Formula	Case	Functional	Remark	Core-level F 1s binding energy (from the vacuum level of the adsorbate-free surface, calibrated to one measured line) [eV]
hydroxylated monoclinic HfO2 (001) facet with 7.6 μ-OH groups per nm²	F atom (bonded to B; accepting an H bond from O; one of 2 alike) of intact adsorbed BF3, at a coverage of 0.95/nm²	HSE06 ΔSCF on r2SCAN+rVV10 geometries	its lab check passed, but had no case like this	691.18
AlN(10-10), with one F on each top Al and one H on each top N	surface F atom (bonded to Al, and to Mo of the adsorbate; level with the adsorbate-free surface's top heavy atom; one of 2 alike) beside intact adsorbed MoO2Cl2, coverage 1.08 per nm²	PBEsol ΔSCF on r2SCAN+rVV10 geometries	its lab check passed, but had no case like this	691.84